Simulation summary

| formula | space group | case | theory | strain-induced change in total energy [meV/atom] | mean in-plane stress (negative in compression) [GPa] |
|---|---|---|---|---|---|
| InSnF₅ | Immm, orthorhombic | -1.5% biaxial strain in the (001) plane | BEEF-vdW | 3.385 | -1.360 |
| BaTe | Pm-3m, cubic | -1.5% biaxial strain in the (001) plane | vdW-DF-cx | 5.053 | -1.557 |